1. Mo₃Sn₂Ti (P3m1): r2SCAN formation energy from the elements -0.08 eV/atom
2. AgLaV₂ (Pmma): r2SCAN formation energy from the elements -0.08 eV/atom
3. Mg₃O₄V (Pm3̄m): r2SCAN formation energy from the elements -2.77 eV/atom
4. V2B2O5 (P-1): r2SCAN+U formation energy from the elements -2.45 eV/atom
5. Co₄Ge₃Mg₃ (Cm): r2SCAN formation energy from the elements -0.08 eV/atom
6. B₁₀Ba₅GeO₃₀Ti₄ (R3̄c): r2SCAN+rVV10 formation energy from the elements -3.00 eV/atom
7. SiBCP (R3m): r2SCAN formation energy from the elements -0.28 eV/atom
8. NiO₅Sr₃ (P1̄): r2SCAN+U formation energy from the elements -2.37 eV/atom
9. C₂Pd₃ (Immm): r2SCAN formation energy from the elements 0.88 eV/atom
10. AuLaO₄Ru (P2₁/m): r2SCAN formation energy from the elements -1.69 eV/atom
11. BaInSi₂Y₃ (Pmmn): PBEsol formation energy from the elements -0.68 eV/atom
12. C₄Mn₃V₃ (C2/m): r2SCAN formation energy from the elements -0.35 eV/atom